DFT results

We ran DFT-HSE06 on vacancy-assisted diffusion of substitutional Cl on O sites in wurtzite beryllium oxide (path: the lowest for long-range travel within one plane, charge +1) (remark: a rival form or path lies close; not checked against measurements) and found that its lowest eigenvalue of the saddle-point elastic dipole tensor relative to the orientation-averaged ground state (positive for lattice expansion) is 1.5 eV, its middle principal value of the elastic dipole difference between the transition state and the orientational average of the ground state, positive for expansion is 5.0 eV and its largest principal value of the saddle-point elastic dipole tensor relative to the orientationally averaged ground-state dipole tensor (positive for lattice expansion) is 13.7 eV.
We ran DFT-r2SCAN on interstitial vanadium diffusion in rutile tin dioxide (P4_2/mnm) (path: the lowest for long-range travel along one line, charge +3) (remark: the supercell may bias an open shell's anisotropy; not checked against measurements) and found that its lowest eigenvalue of the saddle-point elastic dipole tensor relative to the orientation-averaged ground state (positive for lattice expansion) is 2.6 eV, its middle principal value of the elastic dipole difference between the transition state and the orientational average of the ground state, positive for expansion is 3.4 eV and its largest principal value of the saddle-point elastic dipole tensor relative to the orientationally averaged ground-state dipole tensor (positive for lattice expansion) is 3.4 eV.
When vacancy-assisted diffusion of substitutional Mg on Zn sites in zincblende zinc sulfide (F-43m) (path: the lowest for long-range travel, charge -2) is calculated with DFT-r2SCAN (remark: a rival form or path lies close; not checked against measurements), the lowest eigenvalue of the saddle-point elastic dipole tensor relative to the orientation-averaged ground state (positive for lattice expansion) is -5.3 eV, the middle principal value of the elastic dipole difference between the transition state and the orientational average of the ground state, positive for expansion is -1.3 eV and the largest principal value of the saddle-point elastic dipole tensor relative to the orientationally averaged ground-state dipole tensor (positive for lattice expansion) is 2.3 eV.
We ran DFT-r2SCAN on vacancy-assisted diffusion of substitutional Ta on Au sites in Au (gold) (path: the lowest for long-range travel) (remark: the same calculation in PBEsol missed its lab check) and found that its lowest eigenvalue of the saddle-point elastic dipole tensor relative to the orientation-averaged ground state (positive for lattice expansion) is 0.5 eV, its middle principal value of the elastic dipole difference between the transition state and the orientational average of the ground state, positive for expansion is 2.3 eV and its largest principal value of the saddle-point elastic dipole tensor relative to the orientationally averaged ground-state dipole tensor (positive for lattice expansion) is 8.7 eV.
We ran DFT-HSE06 on vacancy-assisted diffusion of substitutional Ti on Ca sites in α-calcium fluoride (path: the lowest for long-range travel, charge 0) (remark: a rival form or path lies close; not checked against measurements) and found that its lowest eigenvalue of the saddle-point elastic dipole tensor relative to the orientation-averaged ground state (positive for lattice expansion) is -3.4 eV, its middle principal value of the elastic dipole difference between the transition state and the orientational average of the ground state, positive for expansion is 4.5 eV and its largest principal value of the saddle-point elastic dipole tensor relative to the orientationally averaged ground-state dipole tensor (positive for lattice expansion) is 11.8 eV.
When Au migration by the vacancy mechanism in theta-TaN (P-6m2) (path: the lowest for long-range travel within one plane, on Ta's site, paired with a vacancy of Ta) is calculated with DFT-PBEsol (remark: a rival form or path lies close; not checked against measurements), the lowest eigenvalue of the saddle-point elastic dipole tensor relative to the orientation-averaged ground state (positive for lattice expansion) is -4.9 eV, the middle principal value of the elastic dipole difference between the transition state and the orientational average of the ground state, positive for expansion is -3.2 eV and the largest principal value of the saddle-point elastic dipole tensor relative to the orientationally averaged ground-state dipole tensor (positive for lattice expansion) is 14.1 eV.
We ran DFT-PBEsol on Mo migration by the vacancy mechanism in Pt (Fm-3m) (path: the lowest for long-range travel, on Pt's site, paired with a vacancy of Pt) (remark: an unconfirmed saddle; this method missed its lab check) and found that its lowest eigenvalue of the saddle-point elastic dipole tensor relative to the orientation-averaged ground state (positive for lattice expansion) is 1.2 eV, its middle principal value of the elastic dipole difference between the transition state and the orientational average of the ground state, positive for expansion is 4.0 eV and its largest principal value of the saddle-point elastic dipole tensor relative to the orientationally averaged ground-state dipole tensor (positive for lattice expansion) is 13.3 eV.
When In migration by the interstitial mechanism in zinc-blende GaP (F-43m) (path: the lowest for long-range travel, charge +1) is calculated with DFT-HSE06 (remark: a rival form or path lies close; not checked against measurements), the lowest eigenvalue of the saddle-point elastic dipole tensor relative to the orientation-averaged ground state (positive for lattice expansion) is -4.8 eV, the middle principal value of the elastic dipole difference between the transition state and the orientational average of the ground state, positive for expansion is -3.6 eV and the largest principal value of the saddle-point elastic dipole tensor relative to the orientationally averaged ground-state dipole tensor (positive for lattice expansion) is 7.2 eV.
We ran DFT-r2SCAN on vacancy-assisted diffusion of substitutional Mo on Ag sites in Ag (silver) (path: the lowest for long-range travel) (remark: a rival form or path lies close; the same calculation in PBEsol missed its lab check) and found that its lowest eigenvalue of the saddle-point elastic dipole tensor relative to the orientation-averaged ground state (positive for lattice expansion) is -1.7 eV, its middle principal value of the elastic dipole difference between the transition state and the orientational average of the ground state, positive for expansion is 1.7 eV and its largest principal value of the saddle-point elastic dipole tensor relative to the orientationally averaged ground-state dipole tensor (positive for lattice expansion) is 5.6 eV.
We ran DFT-HSE06 on Ni migration by the interstitial mechanism in zinc-blende InP (F-43m) (path: the lowest for long-range travel, charge 0) (remark: the same calculation in r2SCAN missed its lab check) and found that its lowest eigenvalue of the saddle-point elastic dipole tensor relative to the orientation-averaged ground state (positive for lattice expansion) is -3.0 eV, its middle principal value of the elastic dipole difference between the transition state and the orientational average of the ground state, positive for expansion is -3.0 eV and its largest principal value of the saddle-point elastic dipole tensor relative to the orientationally averaged ground-state dipole tensor (positive for lattice expansion) is 4.5 eV.
We ran DFT-PBEsol on Cl_i migration in zircon-type ZrSiO4 (path: the lowest for long-range travel along one line, charge +1) (remark: a rival form or path lies close; not checked against measurements) and found that its lowest eigenvalue of the saddle-point elastic dipole tensor relative to the orientation-averaged ground state (positive for lattice expansion) is -5.8 eV, its middle principal value of the elastic dipole difference between the transition state and the orientational average of the ground state, positive for expansion is 0.0 eV and its largest principal value of the saddle-point elastic dipole tensor relative to the orientationally averaged ground-state dipole tensor (positive for lattice expansion) is 17.1 eV.
We ran RPBE on In migration by the vacancy mechanism in Ni (Fm-3m) (path: the lowest for long-range travel, on Ni's site, paired with a vacancy of Ni) (remark: this method missed its lab check) and found that its lowest eigenvalue of the saddle-point elastic dipole tensor relative to the orientation-averaged ground state (positive for lattice expansion) is -1.9 eV, its middle principal value of the elastic dipole difference between the transition state and the orientational average of the ground state, positive for expansion is 0.9 eV and its largest principal value of the saddle-point elastic dipole tensor relative to the orientationally averaged ground-state dipole tensor (positive for lattice expansion) is 7.8 eV.
We ran DFT-HSE06 on interstitial vanadium diffusion in alpha-quartz germanium dioxide (P3_121) (path: the lowest for long-range travel along one line, charge +2) (remark: a rival form or path lies close; the supercell may bias an open shell's anisotropy; not checked against measurements) and found that its lowest eigenvalue of the saddle-point elastic dipole tensor relative to the orientation-averaged ground state (positive for lattice expansion) is -1.4 eV, its middle principal value of the elastic dipole difference between the transition state and the orientational average of the ground state, positive for expansion is -0.3 eV and its largest principal value of the saddle-point elastic dipole tensor relative to the orientationally averaged ground-state dipole tensor (positive for lattice expansion) is 3.3 eV.
When vacancy-assisted diffusion of substitutional Ti on B sites in BN (boron nitride) (F-43m) (path: the lowest for long-range travel, charge -2) is calculated with DFT-r2SCAN (remark: not checked against measurements), the lowest eigenvalue of the saddle-point elastic dipole tensor relative to the orientation-averaged ground state (positive for lattice expansion) is -18.7 eV, the middle principal value of the elastic dipole difference between the transition state and the orientational average of the ground state, positive for expansion is 3.6 eV and the largest principal value of the saddle-point elastic dipole tensor relative to the orientationally averaged ground-state dipole tensor (positive for lattice expansion) is 22.9 eV.
We ran DFT-HSE06 on Ag_i migration in anatase (titanium dioxide) (path: the lowest for long-range travel, charge +2) (remark: the supercell may bias an open shell's anisotropy; not checked against measurements) and found that its lowest eigenvalue of the saddle-point elastic dipole tensor relative to the orientation-averaged ground state (positive for lattice expansion) is -6.9 eV, its middle principal value of the elastic dipole difference between the transition state and the orientational average of the ground state, positive for expansion is 6.1 eV and its largest principal value of the saddle-point elastic dipole tensor relative to the orientationally averaged ground-state dipole tensor (positive for lattice expansion) is 13.4 eV.
When vacancy-assisted diffusion of substitutional Ge on Si sites in zincblende silicon carbide (path: the lowest for long-range travel, charge -1) is calculated with DFT-PBEsol (remark: a change of spin could lower the barrier; a rival form or path lies close; not checked against measurements), the lowest eigenvalue of the saddle-point elastic dipole tensor relative to the orientation-averaged ground state (positive for lattice expansion) is -10.3 eV, the middle principal value of the elastic dipole difference between the transition state and the orientational average of the ground state, positive for expansion is 0.9 eV and the largest principal value of the saddle-point elastic dipole tensor relative to the orientationally averaged ground-state dipole tensor (positive for lattice expansion) is 7.6 eV.
We ran DFT-r2SCAN on Pd_i migration in HfSiO4 (hafnium silicate) (I4_1/amd) (path: the lowest for long-range travel along one line, charge +2) (remark: not checked against measurements) and found that its lowest eigenvalue of the saddle-point elastic dipole tensor relative to the orientation-averaged ground state (positive for lattice expansion) is -3.2 eV, its middle principal value of the elastic dipole difference between the transition state and the orientational average of the ground state, positive for expansion is 1.3 eV and its largest principal value of the saddle-point elastic dipole tensor relative to the orientationally averaged ground-state dipole tensor (positive for lattice expansion) is 1.9 eV.
When vacancy-assisted diffusion of substitutional In on Nb sites in Nb (niobium) (path: the lowest for long-range travel) is calculated with DFT-r2SCAN (remark: a rival form or path lies close; the same calculation in PBEsol missed its lab check), the lowest eigenvalue of the saddle-point elastic dipole tensor relative to the orientation-averaged ground state (positive for lattice expansion) is -4.6 eV, the middle principal value of the elastic dipole difference between the transition state and the orientational average of the ground state, positive for expansion is 1.2 eV and the largest principal value of the saddle-point elastic dipole tensor relative to the orientationally averaged ground-state dipole tensor (positive for lattice expansion) is 3.2 eV.
When Pd_i migration in CuAu-type InGaAs2 (an ordered alloy, path: the lowest for long-range travel within one plane, charge 0) is calculated with DFT-HSE06 (remark: a rival form or path lies close; not checked against measurements), the lowest eigenvalue of the saddle-point elastic dipole tensor relative to the orientation-averaged ground state (positive for lattice expansion) is 0.0 eV, the middle principal value of the elastic dipole difference between the transition state and the orientational average of the ground state, positive for expansion is 1.4 eV and the largest principal value of the saddle-point elastic dipole tensor relative to the orientationally averaged ground-state dipole tensor (positive for lattice expansion) is 3.8 eV.
When Cl_i migration in theta-alumina (path: the lowest for long-range travel along one line, charge +1) is calculated with DFT-PBEsol (remark: a rival form or path lies close; not checked against measurements), the lowest eigenvalue of the saddle-point elastic dipole tensor relative to the orientation-averaged ground state (positive for lattice expansion) is -10.3 eV, the middle principal value of the elastic dipole difference between the transition state and the orientational average of the ground state, positive for expansion is -1.6 eV and the largest principal value of the saddle-point elastic dipole tensor relative to the orientationally averaged ground-state dipole tensor (positive for lattice expansion) is 5.4 eV.
When vacancy-assisted diffusion of substitutional Mn on Ti sites in TiN (titanium nitride) (path: the lowest for long-range travel) is calculated with DFT-PBEsol (remark: a rival form or path lies close; not checked against measurements), the lowest eigenvalue of the saddle-point elastic dipole tensor relative to the orientation-averaged ground state (positive for lattice expansion) is 4.7 eV, the middle principal value of the elastic dipole difference between the transition state and the orientational average of the ground state, positive for expansion is 14.4 eV and the largest principal value of the saddle-point elastic dipole tensor relative to the orientationally averaged ground-state dipole tensor (positive for lattice expansion) is 21.9 eV.
When K_i migration in cuprite (cuprous oxide) (path: the lowest for long-range travel, charge +1) is calculated with DFT-HSE06 (remark: a rival form or path lies close; not checked against measurements), the lowest eigenvalue of the saddle-point elastic dipole tensor relative to the orientation-averaged ground state (positive for lattice expansion) is -12.2 eV, the middle principal value of the elastic dipole difference between the transition state and the orientational average of the ground state, positive for expansion is -11.6 eV and the largest principal value of the saddle-point elastic dipole tensor relative to the orientationally averaged ground-state dipole tensor (positive for lattice expansion) is -5.4 eV.
We ran DFT-PBEsol on Pt_i migration in ZnO (zinc oxide) (path: the lowest for long-range travel within one plane, charge +1) (remark: a rival form or path lies close; the supercell may bias an open shell's anisotropy; not checked against measurements) and found that its lowest eigenvalue of the saddle-point elastic dipole tensor relative to the orientation-averaged ground state (positive for lattice expansion) is -2.8 eV, its middle principal value of the elastic dipole difference between the transition state and the orientational average of the ground state, positive for expansion is -0.7 eV and its largest principal value of the saddle-point elastic dipole tensor relative to the orientationally averaged ground-state dipole tensor (positive for lattice expansion) is 2.0 eV.